rhombohedral RbK2Ag3Sb2 (No. 166) was studied in PBEsol, where its calculated energy gap equals 1.06 eV.

Within DD-r2SCANH, Hg$_2$Zn$_4$S$_3$Se$_3$ (P3m1) is found to have a calculated energy gap of 1.74 eV.

Within HSE06, Nb$_3$Mo$_5$ (C2) is found to have a calculated energy gap of 0.00 eV.

Within rev-vdW-DF2, ordered Ga$_{0.5}$Al$_{0.5}$BN$_2$ (R3m) (+1% (0001) biaxial strain) is found to have a calculated energy gap of 2.90 eV.